First-principles data

At the ωB97X-D3(BJ) level, gaseous HfCl(NH3) (name: amminechlorohafnium) shows a Hf–Cl distance of 2.345 Å, a Hf–N distance of 2.326 Å and an angle subtended at Hf by Cl and N of 177 deg.